Calculated properties

Compound  Method  Remark  Result
reaction Ru(C2H5)Cp(CO)2* → Ru(C2H4)Cp(CO)2* + H* on Ru(10-11)  harmonic transition-state theory on optB88-vdW//rev-vdW-DF2  the same calculation in rev-vdW-DF2 missed its lab check on barriers  log10 of the rate constant of the forward reaction in s⁻¹ at 200 °C 7.3; log10 of the rate constant of the forward reaction in s⁻¹ at 300 °C 8.2; log10 of the rate constant of the forward reaction in s⁻¹ at 400 °C 8.9; log₁₀ of the surface reaction probability per collision from the gas phase at 300 °C 0.0
C₂H₆* dissociation to 2 CH₃* on Mo(111)  harmonic transition-state theory on r2SCAN+rVV10//rev-vdW-DF2  the same calculation in rev-vdW-DF2 missed its lab check on barriers  log10 of the rate constant of the forward reaction in s⁻¹ at 200 °C -6.6; log10 of the rate constant of the forward reaction in s⁻¹ at 300 °C -3.3; log10 of the rate constant of the forward reaction in s⁻¹ at 400 °C -0.9; log10 kb (s⁻¹ per site, unit coverages) at 300 °C -8.5; log₁₀ of the surface reaction probability per collision from the gas phase at 300 °C -14.3